## Rh4Pt3Cu in C2/m
r²SCAN results
Fermi-level density of states g(E_F) in the presence of SOC: 1.20 per eV per atom
cohesive energy E_c including the spin-orbit interaction: 5.07 eV/atom

## Mg2GaBi in P4/mmm
r²SCAN results
Fermi-level density of states g(E_F) in the presence of SOC: 0.30 per eV per atom